## V$_3$Mn$_3$Sn$_2$ (space group P$\bar{6}$m2)
SCAN results
remark: doubtful
magnetization M: 0.56 μB/atom

## MnFeAl$_2$Sn$_2$ (space group P$\bar{4}$m2), under biaxial strain of -2.4% in the (001) plane
DFT-LDA results
magnetization M: 0.40 μB/atom

## Fe$_5$Co$_4$Pd (space group P4/mmm)
DFT-LDA results
magnetization M: 2.06 μB/atom

## NaFeSe$_2$O$_8$ (space group C2/m)
PBE+U results
magnetization M: 0.42 μB/atom

## spinel CdCr$_2$S$_4$, under biaxial strain of +1% in the (001) plane
GGA-PBE results
magnetization M: 0.86 μB/atom
experiment: CdCr2S4 (spinel, Fd-3m): saturation moment per atom 0.793 μB (single crystal, 4.2 K, vapor transport grown)

## Sr$_2$Mn$_2$VF$_{12}$ (space group P$\bar{1}$)
PBE+U results
magnetization M: 0.65 μB/atom

## Cu$_2$Co$_3$Ni$_3$ (space group R$\bar{3}$m)
GGA-PBE results
magnetization M: 0.86 μB/atom

## MnBiSbTe$_4$, 2D sheet
rSCAN results
magnetization M: 0.71 μB/atom

## tetragonal KMnO2 (space group I-4), on the lattice of KCoO2
GGA-PBE results
magnetization M: 0.00 μB/atom

## TlSnCrF$_7$ (space group Cmcm)
r2SCAN meta-GGA results
magnetization M: 0.00 μB/atom

## Mn2ZnTe3 (space group P-3m1), -1.5% uniaxial strain along [0001]
GGA-PBEsol results
magnetization M: 1.34 μB/atom

## Co$_5$Pt$_2$Cu (space group P3m1)
LDA (VWN) results
magnetization M: 1.09 μB/atom

## Nb$_2$ZrTiO$_8$ (space group Pmm2)
GGA-PBEsol results
magnetization M: 0.04 μB/atom

## La2CoAlO6 (space group P4/mmm)
GGA-PBE results
magnetization M: 0.02 μB/atom

## TiVO$_4$, 2D sheet, under an in-plane biaxial strain of +1.6%
LDA (VWN) results
magnetization M: 0.17 μB/atom

## CrNbVN3 (space group P-62m)
GGA-PBE results
magnetization M: 0.18 μB/atom

## MgMn6Sn6 (space group P6/mmm), spins alternating (0001) planes
r2SCAN meta-GGA results
magnetization M: 0.00 μB/atom

## IrCo (space group R$\bar{3}$m), under uniaxial strain of -2.4% in the [0001] direction
GGA-PBEsol results
magnetization M: 0.00 μB/atom

## Co$_2$Ir (space group I4/mmm), at p = 2.5 GPa
GGA-PBEsol results
magnetization M: 0.00 μB/atom

## MnFeGe$_4$ (space group I422), biaxially strained by +2% in the (100) plane, cell otherwise fixed
GGA-PBEsol results
magnetization M: 0.44 μB/atom

## RbSrMnO$_3$ (space group Cmce)
PBE+U results
magnetization M: 0.67 μB/atom

## Sr$_2$VNbO$_6$ (space group P4/mmm)
GGA-PBEsol results
magnetization M: 0.16 μB/atom

## ilmenite-type MnNiO$_3$, under biaxial strain of +1.6% in the (0001) plane
r2SCAN meta-GGA results
magnetization M: 0.20 μB/atom
experiment: unstrained MnNiO3 (ilmenite, R-3): saturation moment per atom 0.14 μB (approximate, per formula unit)

## NaFeO2 (space group R-3m)
r2SCAN meta-GGA results
magnetization M: 1.25 μB/atom

## MoReMnB$_2$ (space group Pnnm)
GGA-PBE results
magnetization M: 0.00 μB/atom

## 1T-CrSe$_2$
r2SCAN+rVV10 results
magnetization M: 0.77 μB/atom

## Mo$_4$CoNi (space group R$\bar{3}$m), at p = 1.5 GPa
GGA-PBE results
remark: doubtful
magnetization M: 0.00 μB/atom

## L10 NiFe (space group P4/mmm)
PW91 results
magnetization M: 1.62 μB/atom
experiment: Fe0.5Ni0.5 (alloy, Fm-3m): saturation moment per atom 1.56 μB (single crystal, 300 K, disordered, volume magnetization)

## Mn$_2$NiCuSb$_2$ (space group R3m)
GGA-PBE results
magnetization M: 1.45 μB/atom

## CuVOSe (space group Pmm2)
PBE+U results
magnetization M: 0.50 μB/atom

## NiCu$_9$ (space group P$\bar{6}$m2), under uniaxial strain of -2% in the [11$\bar{2}$0] direction
GGA-PBEsol results
magnetization M: 0.00 μB/atom

## BiFe$_3$O$_6$ (space group Cmcm)
r2SCAN meta-GGA results
magnetization M: 0.50 μB/atom